[PBEsol] Ta-Ru compound Ta5Ru in #12, -1.5% uniaxial strain along [010]: electronic density of states near the Fermi level (within about 0.2 eV) = 0.691 states/eV per atom, energy relative to the unstrained structure = 2.701 meV atom⁻¹, tension-positive uniaxial stress = -3.321 GPa